OH-terminated α-cristobalite SiO₂(101) bearing 4.9 single Si–OH groups per square nanometer, N atom (in ClH3NSi; bonded to 2 H and Si; accepting an H bond from O, donating an H bond to O) of the adsorbed product of the step O-SiHCl2* + NH3 → O-SiHCl(NH2)* + HCl (earlier: SiHCl3 binds at O-H and loses Cl as HCl), adsorbed at a surface density of 0.61 × 10¹⁴ per cm² by r2SCAN ΔSCF on r2SCAN+rVV10 geometries (remark: not checked against measurements; the product may have lower forms) => N 1s BE shift from N with 3 bonded H neighbors in NH₃ vapor -0.54 eV, initial-state contribution to the N 1s core-level shift relative to N bonded to 3 H in gas-phase NH₃ 1.23 eV, final-state contribution to the N 1s core-level shift relative to N bonded to 3 H in gas-phase NH₃ -1.77 eV
aminated monoclinic HfO2(001), with 3.8 bridging NH2 and 3.8 bridging OH per nm², surface Hf atom (bonded to 5 O and N, and to O of the adsorbate; 1.2 Å below the adsorbate-free surface's top heavy atom) beside intact adsorbed H2O, coverage 0.95 per nm² by HSE06 ΔSCF on r2SCAN+rVV10 geometries (remark: its lab check passed, but had no case like this; the surface is metastable, as it has a lower form; its calibration, in a metal, may not carry over; at best metastable, as a reacted form is lower; less sure for a transition metal in a compound) => Hf 4f7/2 binding energy (referenced to the vacuum level of the adsorbate-free surface, calibrated to one measured line) 20.65 eV
Ga_Si defect near the interface between amorphous SiO₂ and the amorphous InGaZnO₄ beneath it, site in the amorphous SiO₂ film, 1.9 Å off interface 1, CN = 4 (O) by HSE06 (remark: one site in one model) => net spin magnetic moment in charge state 0 1 μ_B, shortest bond distance from the Ga atom, to a neighbouring O, charge state 0 1.750 angstrom, q_IAO(Ga), charge state 0 1.16 e, largest Hirshfeld-projected spin on any one atom, an O atom, charge state 0 0.88 μ_B
hexafluoroacetylacetone (enol) adsorbed on amorphous Al2O3 with 7.2 F per nm², molecular adsorbate, areal density 0.90 nm⁻² by r2SCAN+rVV10 (remark: one small patch, and a learned potential made the glass; the surface is metastable, as it has a lower form) => surface deformation energy 0.65 eV, adsorbate distortion energy 0.54 eV, E_int between the deformed adsorbate and surface -2.69 eV, E_ads,nl (nonlocal dispersion part of the adsorption energy) -0.44 eV
a-Si₃N₄ with 4.3 NH₂ sites/nm² and 4.3 NH sites/nm², band of the N-H stretch of weakly hydrogen-bonded NH bonded to Hf and two Si (one mode per cell) at the reacting site after the step N-H* + Hf(NMe2)4 → N-Hf(NMe2)3* + HNMe2, lateral cell size 1.2 nm² by rev-vdW-DF2 (remark: not checked against measurements; one small patch, and a learned potential made the glass; the product may have lower forms) => IIR per cell (E ⊥ surface) 1.2 km/mol
4-atom Sn cluster on Ru(0001) covered by a full monolayer of H in fcc hollow sites, no reaction with the surface by r2SCAN+rVV10 (remark: this method missed its lab check; the heaped form may be barely stable, or a saddle) => energy of the heaped or upright form relative to the flat-lying form 1.90 eV
conversion of Mo(C₆H₆)* to C₆H₆* and Mo* on the oxygen-covered (16.2 atoms/nm²) (321) face of molybdenum, simulation cell of 1.11 nm² in the surface plane by harmonic transition-state theory on rev-vdW-DF2 (remark: this method missed its lab check on clean surfaces' barriers; an adsorbed state may be short-lived; the surface itself rearranges; the layer rearranges into a higher form than its reference, and a lower one may exist; a lower path may have been missed; only an estimate, as no saddle converged) => log10 of the rate constant of the forward reaction in s⁻¹ at 200 °C -6.7, log10 of the rate constant of the forward reaction in s⁻¹ at 300 °C -3.2, log10 of the rate constant of the forward reaction in s⁻¹ at 400 °C -0.8
fluorine impurity at a Σ13 (431)/[-111] symmetric tilt grain boundary in face-centered cubic copper, 1.02 solute atoms/nm² by RPBE (remark: the same calculation in r2SCAN missed its lab check) => segregation energy at the most stable site, relative to the most stable site in bulk Cu (negative = bound) -1.13 eV
Si-I, (Clᵢ–C_Si) defect complex, overall spin moment 0 μB when the defect charge is +1, 1 μB when it is 0 by HSE06 (remark: from an extrapolated curve; such barriers missed their lab check, and real ones can be far lower) => electron capture barrier Eb (classical, CCD, initial charge state q = +1) 0.02 eV, non-radiative electron-capture barrier by Marcus theory, starting from charge state +1 0.00 eV, ΔEb for hole capture, q = 0 (classical, from potential energy curves along the configuration coordinate) 1.50 eV, hole capture barrier from Marcus theory (initial charge state 0) 0.88 eV